{"formula": "ScMnAl", "sg": "Imma", "xc": "DFT (r2SCAN)", "V/N [Å³ per atom]": 17.6}